Calculated properties

At the transition-state theory on r2SCAN+rVV10 level, the reaction O-Si(SiCl3)Cl2* + NH3 → O-SiCl2(NH2)* + SiHCl3 (co-reactant's ligand exchange; following O-H* + Si2Cl6 → O-Si(SiCl3)Cl2* + HCl; the grafted Si is bonded to one O of the surface; SiCl3 = trichlorosilyl) on α-cristobalite SiO₂(101) with a single-silanol surface concentration of 4.9 × 10¹⁴ cm⁻² (1.63 nm² cell) (remark: this method missed its lab check on barriers) shows a base-10 logarithm of the forward reaction rate constant (s⁻¹) from the adsorbed complex at 300 °C of 2.4 and a base-10 logarithm of the forward reaction rate constant (s⁻¹) from the adsorbed complex at 400 °C of 3.9.

At the transition-state theory on HSE06-D3(BJ)//r2SCAN+rVV10 level, the reaction Mg(C5H5)2(g) + H* → MgC5H5* + C5H6(g) (exchange with a surface group; the molecule's C atom bonds to the surface group's H atom, and the rest of the molecule stays on the surface) at a surface P atom on H-covered GaP(001)-2×2 (one H on each dimer, 1.18 nm² cell) (remark: not checked against measurements; the products lie above the transition state) shows a log10 of the surface reaction rate constant in s⁻¹, starting from the adsorbed state, at 400 °C of 7.9, a log10 of the surface reaction rate constant in s⁻¹, starting from the adsorbed state, at 550 °C of 8.8 and a log10 of the surface reaction rate constant in s⁻¹, starting from the adsorbed state, at 700 °C of 9.5.

At the transition-state theory on HSE06-D3(BJ)//r2SCAN+rVV10 level, the reaction O-AlMe2* + H2O → O-AlMe(OH)* + CH4 (co-reactant's ligand exchange; following O-H* + AlMe3 → O-AlMe2* + CH4; the grafted Al is bonded to two O and one OH of the surface) on hydroxylated HfO₂(001) of the monoclinic phase, with 7.6 bridging OH groups per nm² (1.06 nm² cell) (remark: r2SCAN+rVV10 missed its lab check on barriers; the barrier may be largely the molecule's release from another site) shows a base-10 logarithm of the forward reaction rate constant (s⁻¹) from the adsorbed complex at 400 °C of 5.1.

According to transition-state theory on r2SCAN+rVV10, the etch step *Pd + *Cl → PdCl(g) (the Pd is an adatom, and takes Cl from the terrace) on Pd(111) whose terrace holds 1.0 Cl atoms per nm² (1.05 nm² cell) (remark: not checked against measurements; r2SCAN+rVV10's magnetism here may be an artefact; the products lie above the transition state; the saddle may be that of another motion) has a log10 of the rate constant for crossing the barrier (in s⁻¹) at 25 °C of 10.3, a log10 of the rate constant for crossing the barrier (in s⁻¹) at 250 °C of 11.2 and a log10 of the rate constant for crossing the barrier (in s⁻¹) at 600 °C of 11.6.

At the transition-state theory on HSE06-D3(BJ)//r2SCAN+rVV10 level, the etch step (*N)3Si(OH) + H2O(g) + H2O(g) → (*N)2Si(OH)2 + *NH + H2O(g) (H2O breaking the Si-N back bond, with a second H2O as the proton's relay) on (10-10) face of beta-Si₃N₄ carrying 4.5 NH₂ and 4.5 NH groups per square nanometer (1.32 nm² cell) (remark: r2SCAN+rVV10 missed its lab check on barriers) shows a log10 k (k in s⁻¹, reaction from the adsorbed state, 25 °C) of -33.1, a log10 k (k in s⁻¹, reaction from the adsorbed state, 250 °C) of -14.1 and a log10 k (k in s⁻¹, reaction from the adsorbed state, 600 °C) of -3.9.

At the transition-state theory on r2SCAN+rVV10 level, the etch step *TiI + *I → TiI2(g) (the Ti is an adatom, and takes I from the terrace) on Ti(0001) whose terrace holds 3.4 I atoms per nm² (1.19 nm² cell) (remark: not checked against measurements; r2SCAN+rVV10's magnetism here may be an artefact; the products lie above the transition state; the saddle may be that of another motion) shows a log10 of the rate constant for crossing the barrier (in s⁻¹) at 25 °C of 10.9, a log10 of the rate constant for crossing the barrier (in s⁻¹) at 250 °C of 11.3 and a log10 of the rate constant for crossing the barrier (in s⁻¹) at 600 °C of 11.5.

At the transition-state theory on RPBE//r2SCAN+rVV10 level, the reaction GeH3* → GeH* + H2(g) (elimination from an adsorbed fragment; the group's H leaves with one of its own H atoms) at two bonded surface atoms (Ge-GeH3 and Ge-H) on hydrogen-passivated silicon (110) surface outside the reaction site (1.25 nm² cell) (remark: not checked against measurements; a higher saddle may lie on the way; the surface rearranged as it relaxed) shows a log10 of the rate constant in s⁻¹ at 400 °C of 1.9, a log10 of the rate constant in s⁻¹ at 600 °C of 4.5, a log10 of the rate constant in s⁻¹ at 800 °C of 6.2 and a log10 of the rate constant in s⁻¹ at 1000 °C of 7.3.

According to transition-state theory on r2SCAN+rVV10, the reaction Ge-H* + WF6 → Ge-F* + WHF5 (ligand's swap with surface hydrogen) on H-passivated Ge(100)-(2×1), each dimer atom bonded to one H (1.28 nm² cell) (remark: not checked against measurements; a higher saddle may lie on the way; the products lie above the transition state) has a log10 of the surface reaction rate constant in s⁻¹, starting from the adsorbed state, at 300 °C of 2.8 and a log10 of the surface reaction rate constant in s⁻¹, starting from the adsorbed state, at 400 °C of 4.1.

At the transition-state theory on RPBE//r2SCAN+rVV10 level, the etch step (*Si)GeF3 → *SiF + GeF2(g) (GeF2 leaving; once the site has reacted with 2 F2; Ge in place of the reacting Si atom) on dimer-reconstructed Si(100)-(2×1) surface with each dimer atom capped by one F (1.18 nm² cell) (remark: r2SCAN+rVV10 missed its lab check on barriers) shows a log10 of the rate constant for crossing the barrier (in s⁻¹) at 25 °C of -0.7, a log10 of the rate constant for crossing the barrier (in s⁻¹) at 250 °C of 5.2 and a log10 of the rate constant for crossing the barrier (in s⁻¹) at 600 °C of 8.4.

At the transition-state theory on RPBE//r2SCAN+rVV10 level, the etch step Br2(g) → Br (on 1 In) + Br (on 1 P) (Br2 breaking its Br-Br bond) on bare InP(110) (1.47 nm² cell) (remark: not checked against measurements; the saddle may be that of another motion) shows a log10 of the surface reaction rate constant in s⁻¹ at 25 °C, from the adsorbed state of 8.1, a log10 of the surface reaction rate constant in s⁻¹ at 250 °C, from the adsorbed state of 9.9 and a log10 of the surface reaction rate constant in s⁻¹ at 600 °C, from the adsorbed state of 10.9.

According to transition-state theory on HSE06-D3(BJ)//r2SCAN+rVV10, the reaction O-H* + AlH3(NMe3) → O-AlH2(NMe3)* + H2 (first ligand exchange) on hydroxylated α-Al₂O₃(0001) slab carrying 15.3 bridging OH groups per square nanometre (1.37 nm² cell) (remark: r2SCAN+rVV10 missed its lab check on barriers; a higher saddle may lie on the way) has a base-10 logarithm of the forward reaction rate constant (s⁻¹) from the adsorbed complex at 100 °C of 3.4, a base-10 logarithm of the forward reaction rate constant (s⁻¹) from the adsorbed complex at 200 °C of 5.4, a base-10 logarithm of the forward reaction rate constant (s⁻¹) from the adsorbed complex at 300 °C of 6.6 and a base-10 logarithm of the forward reaction rate constant (s⁻¹) from the adsorbed complex at 400 °C of 7.6.

At the transition-state theory on HSE06-D3(BJ)//r2SCAN+rVV10 level, the reaction OH* + tBuOH → OtBu* + H2O (surface group's replacement) on OH-terminated β-Ga₂O₃(010) with 5.8 terminal OH/nm² plus 5.8 bridging OH/nm² (1.37 nm² cell) (remark: not checked against measurements; the barrier may be largely the molecule's release from another site; the products lie above the transition state) shows a log10 of the surface reaction rate constant in s⁻¹, starting from the adsorbed state, at 100 °C of 2.5, a log10 of the surface reaction rate constant in s⁻¹, starting from the adsorbed state, at 200 °C of 4.7, a log10 of the surface reaction rate constant in s⁻¹, starting from the adsorbed state, at 300 °C of 6.0 and a log10 of the surface reaction rate constant in s⁻¹, starting from the adsorbed state, at 400 °C of 7.0.